First-principles data

Q: What does PET-OMAD-S (machine-learned potential) give for orthorhombic ordered W0.5Mo0.5Si2 (No. 65) (+1.5% biaxial strain in the (100) plane)?
A: The lowest optical phonon at the zone centre (negative if imaginary) is 169.4 cm⁻¹.

Task: estimate the PBE result for Ta2O5 (Pmm2) (-3% biaxial strain in the (001) plane).
Answer: mean electron mass 0.59 m_e

Task: estimate the rSCAN result for rhombohedral MgCdSn2O6 (No. 146) (+2% biaxial strain in the (0001) plane).
Answer: mean electron mass 0.24 m_e

Task: estimate the PBEsol result for MAX-phase V2GaN (+1% uniaxial strain along [0001]).
Answer: volume 11.5 Å³/atom

Q: What does PBE+U give for hexagonal GdPdPb (No. 194)?
A: The energy of formation is -0.64 eV/atom.

Q: What does PBEsol give for rhombohedral Ru2RhNiAl4 (No. 166) (-3% uniaxial strain along [0001])?
A: The density of states within about 0.2 eV of the Fermi level is 0.190 states/eV per atom.

Q: What does PBEsol give for tetragonal AlCu (No. 123) (-2.25% uniaxial strain along [110]) (remark: without LO-TO splitting)?
A: The top optical phonon is 268 cm-1.

Q: What does PBEsol give for rhombohedral ordered Ge0.6Si0.4 (No. 166) (-1.2% biaxial strain in the (0001) plane)?
A: The volume is 21.2 Å³/atom.